First-principles data

With r2SCAN, we obtain for cubic RuCuZn₂ (Fm-3m, no. 225) a net magnetic moment of 0.0 μB/atom.
Calculations on rhombohedral barium carbonate (R-3c, no. 167) with r2SCAN yield a formation energy of -2.4 eV/atom. In the lab, BaCO3 (Pnma) shows a formation enthalpy of -1216 kJ/mol (298 K).
With PBE, we obtain for tetragonal lead sulfate (I4₁/a, no. 88) a net magnetic moment of 0.0 μB/atom.
With r2SCAN+rVV10, we obtain for trigonal MnCu₃Ge₂ (P-3m1, no. 164) a net magnetic moment of 0.0 μB/atom.
Calculations on monoclinic Ba(N₃)Cl (P2₁/m, no. 11) with G0W0 with the Bethe-Salpeter equation (from r2SCAN) (remark: estimated for the indirect exciton, with the direct one at 4.72 eV) yield a theoretical optical gap by G0W0 and the Bethe-Salpeter equation of 4.56 eV.
Calculations on hexagonal boron oxide (P-62m, no. 189) with PBE yield a theoretical least direct gap of 6.33 eV.
With r2SCAN, we obtain for monoclinic titanium monoxide a density of 4.95 g/cm³, a cohesive energy of 6.51 eV/atom and a states at Fermi level of 0.118 per eV per atom. Experimentally, it has a density of 4.93 g/cm³ (α, monoclinic, theoretical density). Experimentally, TiO (cubic, Fm-3m) has a cohesive energy of 6.42 eV per atom (atomization enthalpy at 298 K, thermochemical cycle).
Calculations on orthorhombic Mn₄Co₄BP₃ (Pmn2₁, no. 31) with r2SCAN yield a largest atomic moment of 3.27 μB, a magnetisation of 1.26 T, a size of the spin polarisation at Fermi level of 36 % and a lead of parallel spins over the best other order of 40 meV per magnetic atom.